Calculated properties

* Pt5Ni4 (001) (C2/m), 15.1 Å film: GGA-PBEsol magnetic moment per atom 0.43 μ_B/atom
* CrAsTe (100) (Pca21), 9.4 Å film: SCAN+rVV10 magnetic moment per atom 1.00 μ_B/atom
* FeCo4Ni8 (C2/m): LDA magnetic moment per atom 1.08 μ_B/atom
* Sn2NiF6 (P-3): TASK magnetic moment per atom 0.22 μ_B/atom
* CrGe (10-10) (P6/mmm), 5.7 Å film: GGA-PBEsol (remark: doubtful) magnetic moment per atom 0.39 μ_B/atom
* Ba2CuAgNi2F12 (C2): GGA-PBEsol (remark: doubtful) magnetic moment per atom 0.25 μ_B/atom
* BaMnP (P4/nmm), (100) surface, 3.8 Å film: HSE magnetic moment per atom 1.21 μ_B/atom
* RhCoHgGa (F-43m): GGA-PBEsol magnetic moment per atom 0.05 μ_B/atom
* CoAu8 (100) (I4/mmm), 17.4 Å film: r²SCAN+rVV10 (remark: not the ground state) magnetic moment per atom 0.24 μ_B/atom
* Cs2TlVF6, thin (110)-oriented layer, about 13 Å thick, with Br for the outermost F: HSE magnetic moment per atom 0.20 μ_B/atom
* TiCoAl (I4mm), (100) surface, 5.6 Å film: PBEsol+SOC magnetic moment per atom 0.39 μ_B/atom
* Fe2PtNi (100) (I-4m2), 5.5 Å film: r²SCAN magnetic moment per atom 1.88 μ_B/atom
* CrIr2Zn (P4/mmm), (110) surface, 5.8 Å film: r²SCAN magnetic moment per atom 0.61 μ_B/atom
* FePd3Cu (Cmcm): GAM magnetic moment per atom 0.81 μ_B/atom
* LaYFe2CGe2 (010) (Cm), 6.0 Å film: HSE magnetic moment per atom 0.66 μ_B/atom
* CaMnF6 (C2/m), (010) surface, 8.6 Å film: r²SCAN magnetic moment per atom 0.38 μ_B/atom
* SrEuAu2Zn4Ge2 (Amm2): rev-vdW-DF2+U magnetic moment per atom 0.71 μ_B/atom
* Fe2NiAs (110) (I-4), 12.9 Å film: optB88-vdW magnetic moment per atom 1.15 μ_B/atom
* CoSnF6 (R-3): HSE magnetic moment per atom 0.38 μ_B/atom
* MgFeF4 (C2/c): GGA-PBEsol magnetic moment per atom 0.67 μ_B/atom
* Co3PdNi2 (101) (P4/mmm), 9.8 Å film: GGA-PBEsol magnetic moment per atom 1.18 μ_B/atom
* GdNiO3 (Pnma), (100) surface, 10.9 Å film: HSE magnetic moment per atom 1.60 μ_B/atom
* Fe5Ag4Ni (Pmmm): HISS magnetic moment per atom 1.67 μ_B/atom
* VCrFe5 (I4mm): GGA-PBEsol magnetic moment per atom 1.35 μ_B/atom